DFT results

With LAK on r2SCAN geometries, we obtain for a Zn atom (neighbours O at 1.96, 1.99 and 2.05 Å; H at 1.65 Å; nearest metal Zn at 3.02 Å; 1.65 Å from the defect) at an O vacancy holding one H (charge 0; as H on metal; the missing O was bonded to 2 In and 2 Zn; nearest metals Zn at 2.0 Å, In at 2.1 Å, In at 2.4 Å, Zn at 3.0 Å and Zn at 3.1 Å) in non-crystalline In-Zn oxide of metal composition In:Zn = 1:3 (remark: not checked against measurements; a learned potential made the glass; the isotropic part lacks core polarization; this form is never the stable one in HSE06) an isotropic ⁶⁷Zn hyperfine coupling of 52.7 MHz, a principal ⁶⁷Zn hyperfine value (smallest in size) of 48.7 MHz, a principal ⁶⁷Zn hyperfine value (middle in size) of 50.0 MHz and a principal ⁶⁷Zn hyperfine value (largest in size) of 59.4 MHz.
Calculations on a Ga atom (bonded to 4 O; 3.72 Å from the defect) at an O vacancy holding one H (charge +1; as H on metal; the missing O was bonded to 2 Ga and 2 Zn; nearest metals Zn at 1.7 Å, Ga at 1.7 Å, Ga at 2.3 Å, Zn at 2.6 Å and Zn at 3.6 Å) in InGaZnO<sub>4</sub> (amorphous) with LAK on r2SCAN geometries (remark: such values missed their lab check; a learned potential made the glass) yield a quadrupole coupling C_Q of ⁷¹Ga of -23.7 MHz.